First-principles data

| Formula | Space group | Method | Result | lab value |
|---|---|---|---|---|
| H-phase AlNTi$_{2}$ | - | r²SCAN+DMFT at 600 K with no U on the anions | DMFT optical conductivity integrated up to 0.5 eV, normalized to the band-structure value 97 %; visible light transmittance of a 10 nm film (DMFT) 23.5 %; solar absorptance α$_{s}$ of the smooth metallic surface (DMFT) 47 %; DMFT absorption coefficient at 633 nm 50.8 per μm; DMFT reflectance at 633 nm 48 %; paramagnetic gap from the DMFT optics calculation 0.0 eV | band gap = 0 eV (MAX phase, a metal, no gap) |
| V6O13 | C2/m | r²SCAN+DMFT at 600 K with no U on the anions | DMFT optical conductivity integrated up to 0.5 eV, normalized to the band-structure value 49 %; DMFT-calculated visible light transmission (VLT) through a 10 nm metal layer 81 %; solar absorptance α$_{s}$ of the smooth metallic surface (DMFT) 76 %; DMFT absorption coefficient at 633 nm 14.4 per μm; DMFT reflectance at 633 nm 15 %; paramagnetic band gap in the DMFT optical calculation 0.0 eV | V6O13 (phase not stated): band gap = 0.12 eV (100 K, insulating phase, approximate, angle-integrated photoemission gap, soft X-ray photoemission) |
| NaO$_{13}$Ti$_{8}$ | R$\bar{3}$ | r²SCAN+DMFT at 600 K with no U on the anions | DMFT optical conductivity integrated up to 0.5 eV, normalized to the band-structure value 89 %; DMFT-calculated visible light transmission (VLT) through a 10 nm metal layer 82 %; α$_{sol}$ (flat surface, DMFT) 52.7 %; DMFT absorption coefficient at 5000 nm 10.5 per μm; DMFT reflectance at 5000 nm 62 %; paramagnetic gap from the DMFT optics calculation 0.0 eV | - |
| MoNZr | P4/nmm | r²SCAN+DMFT at 600 K with no U on the anions | DMFT optical conductivity integrated up to 0.5 eV, normalized to the band-structure value 97 %; visible light transmittance of a 10 nm film (DMFT) 29.4 %; solar absorptance α$_{s}$ of the smooth metallic surface (DMFT) 47 %; DMFT absorption coefficient at 633 nm 42.7 per μm; DMFT reflectance at 633 nm 43 %; paramagnetic gap from the DMFT optics calculation 0.0 eV | - |